Task: estimate the hybrid DFT (HSE06) result for a slab model of the (100) surface of MgRh2Zn2 (~14 Å thick, indexed on the ordered crystal's axes, outermost Zn replaced by Al).
Answer: work function 4.17 eV

Q: What does HSE03 give for iron replacing chromium (Fe_Cr) in cubic CrPt7 (space group Fm-3m) (substitution level 1/4)?
A: The density of states within about 0.4 eV of the Fermi level is 0.796 states/eV per atom, the spin polarisation near the Fermi level is -4.61 %, the net spin moment of the cell is 25.23 μB and the largest spin moment on one atom is 3.871 μB.

Task: estimate the hybrid DFT (HSE06) result for a (010) slab of orthorhombic Ta4Pd (space group Fmmm) (9.0 Å slab).
Answer: density of states within about 0.2 eV of the Fermi level 0.778 states/eV per atom

Task: estimate the DFT (LDA) result for a 2D slab of monoclinic Al3B5N5P3 (space group Cm) (1-layer) (remark: doubtful: it includes the strain energy of another functional's geometry).
Answer: formation energy -0.73 eV per atom

Q: What does DFT (LDA) give for a (110) slab of tetragonal ordered Ta0.5Nb0.5W0.5Mo0.5 (space group P4mm) (9.0 Å slab)?
A: The theoretical band gap is 0.00 eV.

Task: estimate the DFT-PBEsol result for a (100) slab of tetragonal FePt4Ni3 (space group I4/mmm) (5.7 Å slab).
Answer: density of states within about 0.2 eV of the Fermi level 1.471 states/eV per atom, spin polarisation near the Fermi level -27.88 % and largest spin moment on one atom 3.237 μB

Task: estimate the DFT (r2SCAN) result for a (100) slab of orthorhombic BaCu2Si (space group Pmmn) (6.2 Å slab).
Answer: surface energy 0.90 J/m²

Task: estimate the DFT-PBEsol result for cadmium replacing palladium (Cd_Pd) (site 2 of 4) in tetragonal Pd9NiSn2 (space group P4/mmm) (Cd doping level: 11.1%) (remark: doubtful).
Answer: change in volume per atom 3.298 %

Q: What does PET-OMAD-S (machine-learned potential) give for a (110) slab of tetragonal Zr2Al3 (space group P4/m) (4.7 Å slab)?
A: The surface energy is 2.07 J/m².

Q: What does DFT-PBEsol give for neutral antisite bismuth on the tellurium sublattice (Bi_Te) in orthorhombic La3Bi2Te (space group Immm) (relative to the pure elements, supercell of 30 atoms)?
A: The formation energy is 1.13 eV.

Q: What does HISS give for a (100) slab of orthorhombic ScMo5 (space group Cmmm) (11.1 Å slab)?
A: The theoretical band gap is 0.00 eV.

Q: What does DFT-PBEsol give for orthorhombic ordered ZrIrSi0.5Ge0.5 (space group Pmn2_1)?
A: The formation energy is -1.06 eV per atom.

Task: estimate the TM result for W substituting for Nb in NbRh (space group P4/mmm) (12.5% W).
Answer: density of states within about 0.4 eV of the Fermi level 0.779 states/eV per atom

Task: estimate the rMS-RPBEl result for a neutral vanadium-site vacancy (v_V) in orthorhombic VCrB2 (space group Amm2) (simulation box of 28 atoms).
Answer: density of states within about 0.4 eV of the Fermi level 0.402 states/eV per atom

Task: estimate the hybrid DFT (HSE06) result for a neutral manganese-site vacancy (V_Mn) in trigonal TiMnTe4 (space group P-3m1) (relative to the pure elements, supercell of 24 atoms) (remark: doubtful: it includes the strain energy of another functional's geometry).
Answer: formation energy 2.80 eV

Q: What does WC give for a sheet of GaAlSe2 (remark: doubtful)?
A: The electron affinity is 3.53 eV.